| compound | system | theory | remark | result |
|---|---|---|---|---|
| organosilicate glass (SiCOH) with two methyl groups to three Si (modelled as Si27C18O45H54) | reaction Si-O + H2 → Si-H + H-O of one molecule with one Si-O bond, at one 1.64 Å bond picked for a low transition state, with the attacked Si bonded to 3 O and 1 C, and the leaving O to 2 Si at an angle of 127° to the bond, with the molecule beside it, before it reacts | r2SCAN+rVV10 | the glass is a bond-switching model | distance of the departing oxygen atom from the attacked silicon atom 1.64 Å; separation between the Si under attack and the incoming molecule's attacking H 3.32 Å; distance between the attacking H of the molecule and the transferred H 0.74 Å; distance between the leaving O and the transferred H 2.52 Å |
| a-SiO2 | reaction Si-O + CH3OH → Si-OCH3 + H-O of one molecule with one Si-O bond, at one 1.61 Å bond picked as typical, with the attacked Si bonded to 4 O, and the leaving O to 2 Si at an angle of 158° to the bond, at the transition state | r2SCAN+rVV10 | a learned potential made the glass | distance of the departing oxygen atom from the attacked silicon atom 2.13 Å; separation between the Si under attack and the incoming molecule's O 1.70 Å; distance between the attacking molecule's oxygen and the transferring hydrogen 1.60 Å; distance between the leaving O and the transferred H 1.00 Å |
| amorphous Si2N2O | reaction Si-O + NH3 → Si-NH2 + H-O of one molecule with one Si-O bond, at one 1.63 Å bond picked for a low transition state, with the attacked Si bonded to 3 O and 1 N, and the leaving O to 2 Si at an angle of 122° to the bond, with the molecule beside it, before it reacts | r2SCAN+rVV10 | a learned potential made the glass | distance of the departing oxygen atom from the attacked silicon atom 1.69 Å; separation between the Si under attack and the incoming molecule's N 1.94 Å; distance between the attacking molecule's nitrogen and the transferring hydrogen 1.02 Å; distance between the leaving O and the transferred H 2.39 Å |